{"formula": "a shorted capacitor of wurtzite AlN (0001) between RuAl(110) electrodes", "case": "8 cation planes thick, CsCl-type RuAl strained to fit the film, abrupt single-domain model", "xc": "spin-polarized r2SCAN+rVV10 on geometries relaxed without spin", "remark": "the same calculation in r2SCAN+rVV10 missed its lab check; the electrode is strained by up to 6.2%; an electrode reconstructed; includes any change in the interface's bonding", "change in the interfacial barrier E_C − E_F on ferroelectric switching (P away from minus toward the electrode) [eV]": -0.35}
{"formula": "Al(111)/Pca2_1-ZrO2(111)/Al(111) junction in short circuit", "case": "single-domain film of 6 cation layers, sharp interfaces, fcc Al electrodes strained to the film lattice, P relative to cubic fluorite", "xc": "PBEsol with a finer k-mesh on r2SCAN+rVV10 geometries", "remark": "the same calculation in r2SCAN+rVV10 missed its lab check; includes any change in the interface's bonding", "change in the interfacial barrier E_C − E_F on ferroelectric switching (P away from minus toward the electrode) [eV]": -0.11}
{"formula": "short-circuited Ru(0001)/Hf0.5Zr0.5O2(111)/Ru(0001) capacitor with a polar Pca2_1 film", "case": "6 cation planes thick, ordered alloy, at -2% biaxial strain, hcp Ru strained to fit the film, abrupt single-domain model, polarization counted from cubic fluorite", "xc": "TASK on r2SCAN+rVV10 geometries", "remark": "the same calculation in r2SCAN+rVV10 missed its lab check; includes any change in the interface's bonding", "change in the interfacial barrier E_C − E_F on ferroelectric switching (P away from minus toward the electrode) [eV]": -0.26}
{"formula": "a shorted capacitor of polar (Pca21) Hf0.5Zr0.5O2 (001) between Mo(110) electrodes", "case": "8 cation planes thick, ordered alloy, bcc Mo strained to fit the film, abrupt single-domain model, polarization counted from cubic fluorite, with 1/2 O removed and 1/2 F added for each outermost cation at its top interface, at the bottom electrode", "xc": "LDA on r2SCAN+rVV10 geometries", "remark": "the same calculation in r2SCAN+rVV10 missed its lab check; includes any change in the interface's bonding", "change in the interfacial barrier E_C − E_F on ferroelectric switching (P away from minus toward the electrode) [eV]": 0.21}